DFT results

DFT-r2SCAN predicts that syngenite (K2Ca(SO4)2·H2O) has an O 2p electron count per atom (filled states) of 5.0 and an occupied O 2p band centre relative to the VBM of -2.60 eV.
r²SCAN+rVV10 predicts that BaHfCl6 [C2/c] has an energy above the convex hull of 0.0 meV per atom, an atomisation energy per atom of 4.61 eV atom⁻¹, a volumetric mass density of 3.88 g cm⁻³ and a DFT+SOC formation energy of -2.515 eV atom⁻¹.
DFT-r2SCAN predicts that Ca2Pd2Ga3 [C2/m] has an average Ca Bader charge of 1.37 e, an average Pd Bader charge of -1.14 e and an average Ga Bader charge of -0.15 e.
r²SCAN+U+rVV10 predicts that CoCl2 [I-43m] has a Co–Cl nearest-neighbor distance of 2.28 Å.
DFT-r2SCAN gives Ba12MgAu6 [Im-3] a zz component of the Ba electric-field-gradient tensor in its principal axis system of -3.42 ×10²¹ V/m², a η_Q(Ba) of 0.72, a Ba quadrupolar coupling magnitude of 19.5 MHz and a highest nuclear quadrupole resonance frequency of barium of 10.6 MHz.
r²SCAN+rVV10 gives LaInS3 [P21/m] an effective mass of holes in the b direction of 0.50 m_e, a hole effective mass m_h* at 3° from the (001) normal of 1.9 m_e and a hole effective mass at 3° from the a axis of 2.7 m_e.
r²SCAN+rVV10 predicts that YbGa2Se4 [Cccm] has a maximum ρλ over the transport axes of 613 ×10⁻¹⁶ Ω m².
DFT-r2SCAN predicts that ScNiAl3 [Pnma] (remark: metallic, and in good metals electrons carry most of the heat) has a ratio of bulk to shear moduli (K/G) of 1.73, a longitudinal sound velocity of 7.08 km/s, a S-wave velocity V_S of 4.04 km/s, an average acoustic velocity of 4.49 km/s, a Debye temperature (Θ_D) of 529 K and a minimum phonon thermal conductivity of 1.3 W/(m K).
r²SCAN+rVV10 gives C6H8ClNO2 [P-1] an electron effective mass along a direction 19° from [110] of 3.9 m_e, an electron effective mass along a direction 18° from [1−1−1] of 7.2 m_e and an electron effective mass along a direction 17° from [1−11] of 12 m_e.
r²SCAN+U predicts that Sr7CaCoFe7O24 [R3m] has a Co local moment of 1.81 Bohr magnetons.
DFT-r2SCAN gives CaAgAu2 [Pmmn] an absorption cross section per particle volume (C_abs/V) for a small sphere immersed in water, 400 to 700 nm of 36 μm²/μm³ and an absorption cross section per particle volume (C_abs/V) for a small sphere immersed in water, 700 to 1350 nm of 3.1 μm²/μm³.
DFT-r2SCAN predicts that LaMgNi2Ge2 [P-3m1] has an absorption cross section per particle volume (C_abs/V) for a small sphere immersed in water, 400 to 700 nm of 19 μm²/μm³ and an absorption cross section per particle volume (C_abs/V) for a small sphere immersed in water, 700 to 1350 nm of 8.9 μm²/μm³.
DFT-r2SCAN gives Ni2In-type SrH2 an elastic constant C11 of 87.9 GPa, an elastic constant C12 of 48.4 GPa, an elastic constant C13 of 17.2 GPa, an elastic constant C33 of 53.3 GPa and an elastic constant C44 of 35.6 GPa.
DFT-r2SCAN predicts that Mn2GeS4 [Fd-3m] has a Ge quadrupolar coupling magnitude of 0.352 MHz, a highest nuclear quadrupole resonance frequency of germanium of 0.058 MHz, a zz component of the S electric-field-gradient tensor in its principal axis system of 16.6 ×10²¹ V/m², a η_Q(S) of 0.02, a S quadrupolar coupling magnitude of 27.8 MHz and a highest nuclear quadrupole resonance frequency of sulfur of 13.9 MHz.
r²SCAN+U shifted to the HSE06 gap gives Li2CdUCl8 [P2/m] an optical absorption edge at 1 μm⁻¹ (direct transitions only) of 4.08 eV, a calculated blueshift of the absorption onset from the bandgap of 0.93 eV, an optical absorption edge at 10 μm⁻¹ (direct transitions only) of 5.12 eV, a linear absorption coefficient (direct transitions, 589 nm) of 0.00 per μm and a η_max of an ideal 0.5 μm thick solar cell (direct transitions only) of 0.5 %.
DFT-r2SCAN predicts that VCoRh2 [P4/mmm] has a volume per atom of 12.9 Å³/atom.
DFT-r2SCAN gives DyNiIn [P-62m] an elastic constant C11 of 127 GPa, an elastic constant C12 of 76.4 GPa, an elastic constant C13 of 86.6 GPa, an elastic constant C33 of 102 GPa and an elastic constant C44 of 54.9 GPa.
DFT-HSE06 gives Y2FeGe2 [C2/m] a calculated band gap of 0.00 eV.
DFT-r2SCAN predicts that Ca3Mg12Rh4 [P63/mmc] has an average Ca Bader charge of 1.30 e, an average Mg Bader charge of 1.22 e and an average Rh Bader charge of -4.62 e.
DFT-r2SCAN gives La6CoRhIn2 [P-1] a volume per atom of 31.5 Å³/atom.
DFT-r2SCAN predicts that RbGa2P5O16 [Pc] has a zz component of the Rb electric-field-gradient tensor in its principal axis system of 2.54 ×10²¹ V/m², a η_Q(Rb) of 0.11, a Rb quadrupolar coupling magnitude of 8.20 MHz and a highest nuclear quadrupole resonance frequency of rubidium of 4.11 MHz.
DFT-r2SCAN predicts that Sr2CuAgAs2 [P-6m2] has an energy offset between the first and second valence bands of 0.00 eV.
r²SCAN+rVV10 gives La4SnSeS2 [P2/m] a Fermi-level density of states g(E_F) in the presence of SOC of 0.40 per eV per atom.
r²SCAN+U gives NaFe2F6 [P42nm] a dE_g/dP of -23.2 meV/GPa, a calculated band-gap deformation potential dE_g/d ln V of 1.86 eV, a calculated a_V (lowest direct gap) of 2.69 eV, a logarithmic derivative of the magnetic moment with respect to volume of 0.06 and a bulk modulus under hydrostatic loading of 80.3 GPa.